First-principles data

Formula & Symmetry & Case & Theory & Remark & E_rel (reference: R3m ordering, 38% unlike pairs) [meV atom⁻¹] \\
\hline
AlGaN2 & R3m & 50% unlike-species pairs, R3m ordering & r²SCAN+rVV10 & doubtful: it includes the strain energy of another functional's geometry & -0.805 \\